Simulation summary

* Ti₄NbSiSb₂ (space group I4/mcm, tetragonal), (001) slab: r2SCAN specific surface energy 1.59 J/m²
* Y₂BiO (space group P4/nmm, tetragonal): r2SCAN+rVV10 volume 22.1 Å³ per atom